Mn (Fm-3m) by DFT (PBEsol) → average DOS within approximately ±0.2 eV of the Fermi level 1.433 states/eV per atom, mean Fermi speed 4.138 10⁵ m/s
LaGa2(10-11) surface (P6/mmm, No. 191), 5.7 Å film by DFT (PBE) (remark: doubtful) → average DOS within approximately ±0.2 eV of the Fermi level 0.313 states/eV per atom
GaAl2N2As(1 0 0) surface (I-4m2, No. 119), 5.1 Å film by DFT (r2SCAN) → average DOS within approximately ±0.2 eV of the Fermi level 0.144 states/eV per atom
HfZr2TiN2 (Amm2) by DFT (PBE) → average DOS within approximately ±0.2 eV of the Fermi level 0.504 states/eV per atom
LiAg (R-3m, No. 166) by PBE+D3(BJ) → average DOS within approximately ±0.2 eV of the Fermi level 0.329 states/eV per atom, mean Fermi speed 10.12 10⁵ m/s
Al2Cu, (101) slab, about 8 Å thick, with Rh for the outermost Cu by DFT (r2SCAN) → average DOS within approximately ±0.2 eV of the Fermi level 0.415 states/eV per atom
TaMoSe4 (Cm, No. 8), 2D slab, 2 layers by DFT (LDA) → average DOS within approximately ±0.2 eV of the Fermi level 0.601 states/eV per atom
NbRh(1 1 0) surface (P4/mmm, No. 123), 10.0 Å film by r2SCAN+rVV10 → average DOS within approximately ±0.2 eV of the Fermi level 0.935 states/eV per atom
alpha-SnO (P4/nmm) by PBEsol+D3(BJ) → average DOS within approximately ±0.2 eV of the Fermi level 0.043 states/eV per atom
TaMo4 (R-3m) by SCAN → average DOS within approximately ±0.2 eV of the Fermi level 0.450 states/eV per atom
MoGeSi(0 1 0) surface (P21/m, No. 11), 3.4 Å film by DFT (PBE) → average DOS within approximately ±0.2 eV of the Fermi level 0.577 states/eV per atom
TiS2 (P-3m1, No. 164), 2D slab, 2 layers by DFT (r2SCAN) (remark: doubtful) → average DOS within approximately ±0.2 eV of the Fermi level 0.079 states/eV per atom